First-principles data

DFT (LDA) predicts that Cl substituting for S in MoVS2Se2 (space group P-6m2) (25% Cl) has a density of states N(E) averaged over approximately EF ± 0.4 eV of 0.337 states/eV per atom, a net μ_spin per cell of 0.001 μ_B and a largest local magnetic moment (spin contribution) of 0.001 μ_B.
WC predicts that anti-CdI2-type Ti2O (space group P-3m1) has a density of states N(E) averaged over approximately EF ± 0.4 eV of 0.437 states/eV per atom.
DFT (LDA) predicts that a neutral Al vacancy in MgCuAl2 (space group Cmcm) (32-atom cell) has a density of states N(E) averaged over approximately EF ± 0.4 eV of 0.306 states/eV per atom.
DFT-PBEsol gives SrZn13 (space group Fm-3c) a density of states N(E) averaged over approximately EF ± 0.4 eV of 0.159 states/eV per atom.
DFT (r2SCAN) predicts that fluorine at the oxygen position (4-fold site) in Sr2ZrRuO6 (space group I4/m) (with 8.33% fluorine) has a density of states N(E) averaged over approximately EF ± 0.4 eV of 0.209 states/eV per atom, a spin polarization P close to the Fermi level of -91.43 %, a net μ_spin per cell of 3.001 μ_B and a largest local magnetic moment (spin contribution) of 1.304 μ_B.
DFT-PBE gives Hf4Tl3 (space group P6/mmm) a density of states N(E) averaged over approximately EF ± 0.4 eV of 0.378 states/eV per atom.
DFT-PBE gives half-Heusler CdCuSb (remark: doubtful: the k-mesh, or the interpolation on it, may be too coarse) a density of states N(E) averaged over approximately EF ± 0.4 eV of 0.289 states/eV per atom.
DFT-PBE predicts that C substituting for N in InGaNAs (space group R3m) (1 in 7) has a density of states N(E) averaged over approximately EF ± 0.4 eV of 0.125 states/eV per atom.
WC predicts that Ta substituting for Zr (next to 6 N) in Hf3Zr2C2N3 (space group R3m) (16.7% Ta) has a density of states N(E) averaged over approximately EF ± 0.4 eV of 0.232 states/eV per atom.
DFT-PBEsol gives the neutral silicon self-interstitial in TaSiC2 (space group P63mc) (periodic cell with 32 atoms) a density of states N(E) averaged over approximately EF ± 0.4 eV of 0.345 states/eV per atom.
PBE+D3(BJ) predicts that a neutral Ti vacancy (site 2 of 2) in TaTi3Se8 (space group P-3m1) (36-atom cell) has a density of states N(E) averaged over approximately EF ± 0.4 eV of 0.506 states/eV per atom.
revPBE predicts that Y3NiPd2Al3 (space group P-6) has a density of states N(E) averaged over approximately EF ± 0.4 eV of 0.682 states/eV per atom.
DFT (LDA) gives ZrMoSe4 (space group P-6m2) (remark: doubtful) a density of states N(E) averaged over approximately EF ± 0.4 eV of 0.246 states/eV per atom.
r2SCAN+rVV10 predicts that AlB2-type MoB2 has a density of states N(E) averaged over approximately EF ± 0.4 eV of 0.481 states/eV per atom.
DFT-PBEsol predicts that a neutral S-on-Co antisite in NiCo2S4 (space group I41/amd) (28-atom cell) has a density of states N(E) averaged over approximately EF ± 0.4 eV of 0.460 states/eV per atom.
DFT-PBE gives NbWSe4 (space group Pmmn) (remark: doubtful) a density of states N(E) averaged over approximately EF ± 0.4 eV of 0.459 states/eV per atom.
DFT (LDA) predicts that a neutral selenium-on-tellurium antisite in ordered HfSe1.5Te0.5 (space group P3m1) (periodic cell with 24 atoms) has a density of states N(E) averaged over approximately EF ± 0.4 eV of 0.158 states/eV per atom.
DFT (r2SCAN) gives Ti2HfCN2 (space group P-3m1) a density of states N(E) averaged over approximately EF ± 0.4 eV of 0.314 states/eV per atom.
optB88-vdW predicts that V substituting for W (site 1 of 2) in MoW2N3 (space group P31c) (1 in 12) has a density of states N(E) averaged over approximately EF ± 0.4 eV of 0.548 states/eV per atom.
DFT-PBEsol predicts that Au substituting for Pt in A15 Mo3Pt (space group Pm-3n) (25% Au) has a density of states N(E) averaged over approximately EF ± 0.4 eV of 0.888 states/eV per atom.
DFT-PBE predicts that Zn substituting for Co in Fe2Co2PtNi3 (space group P4mm) (1 in 8) has a density of states N(E) averaged over approximately EF ± 0.4 eV of 0.847 states/eV per atom, a spin polarization P close to the Fermi level of -51.58 %, a net μ_spin per cell of 42.99 μ_B and a largest local magnetic moment (spin contribution) of 2.939 μ_B.
LAK gives In3GaTe3Se (space group Immm) a density of states N(E) averaged over approximately EF ± 0.4 eV of 0.369 states/eV per atom.
DFT-PBEsol predicts that Mn2FeSi (space group Fm-3m) (remark: not the ground state) has a density of states N(E) averaged over approximately EF ± 0.4 eV of 0.959 states/eV per atom, a spin polarization P close to the Fermi level of 11.82 % and a largest local magnetic moment (spin contribution) of 2.003 μ_B.
r2SCAN+rVV10 predicts that NbWS4 (space group C2/m) (remark: doubtful) has a density of states N(E) averaged over approximately EF ± 0.4 eV of 0.389 states/eV per atom.
DFT (r2SCAN) predicts that boron at the nitrogen position (site 2 of 2) in Hf4CN3 (space group I4/mmm) (with 16.7% boron) has a density of states N(E) averaged over approximately EF ± 0.4 eV of 0.212 states/eV per atom.
DFT-PBEsol gives a neutral O interstitial in delta-MoN (space group P63mc) (32-atom cell) a density of states N(E) averaged over approximately EF ± 0.4 eV of 0.422 states/eV per atom.
DFT (r2SCAN) predicts that niobium at the tungsten position (site 2 of 2) in TaW3Si8 (space group P4/mmm) (1/6 substitution) has a density of states N(E) averaged over approximately EF ± 0.4 eV of 0.212 states/eV per atom.
DFT-PBEsol gives germanium at the silicon position (site 5 of 6) in ordered Hf0.5Ti0.5Si (space group Cm) (with 6.25% germanium) a density of states N(E) averaged over approximately EF ± 0.4 eV of 0.353 states/eV per atom.
optB88-vdW gives a neutral platinum-on-selenium antisite (site 2 of 4) in ordered PtS0.4Se1.6 (space group P-3m1) (periodic cell with 45 atoms) a density of states N(E) averaged over approximately EF ± 0.4 eV of 0.211 states/eV per atom.
DFT (r2SCAN) gives a neutral missing nitrogen atom (site 1 of 3) in ordered Ta0.4Nb0.6N (space group P-6m2) (periodic cell with 40 atoms) a density of states N(E) averaged over approximately EF ± 0.4 eV of 0.160 states/eV per atom.
DFT (r2SCAN) gives MgZrInC (space group P-6m2) a density of states N(E) averaged over approximately EF ± 0.4 eV of 0.257 states/eV per atom.
DFT-PBEsol predicts that TiPdSi2 (space group P21/m) has a density of states N(E) averaged over approximately EF ± 0.4 eV of 0.413 states/eV per atom.